Computed values

Q: What does r²SCAN+D3(BJ) give for Cu3In5Sn3Sb (Amm2) (uniaxial strain ∥ [010]: +1.6%)?
A: The calculated band gap E_g is 0.00 eV.

Q: What does rev-vdW-DF2 give for alpha-arsenic monosulfide (shear strain of +1.8% between the [010] and [001] directions)?
A: The calculated band gap E_g is 1.31 eV.
In the lab, unstrained AsS (α-realgar, P21/c) shows a band gap of 2.4 eV.

Task: estimate the HSE06@PBE result for ordered Sr0.5Ca0.5HfO3 (P4/mmm).
Answer: calculated band gap E_g 5.62 eV

Task: estimate the r2SCAN meta-GGA result for Pb3Si4C5Ge2 (Cm) (on the lattice of Sn3Si4C5Ge2).
Answer: calculated band gap E_g 0.00 eV

Q: What does PBE0@PBE give for spinel ZnIn2O4 (Fd-3m)?
A: The calculated band gap E_g is 3.77 eV.

Task: estimate the SCAN result for Cu2PtNi (P3m1).
Answer: calculated band gap E_g 0.00 eV

Task: estimate the rSCAN result for Mg2ZnO3 (P-3m1).
Answer: calculated band gap E_g 4.10 eV

Task: estimate the HSE06@PBE result for Li2AgAs (Cmcm) (in the unit cell of Li2AgSb).
Answer: calculated band gap E_g 0.93 eV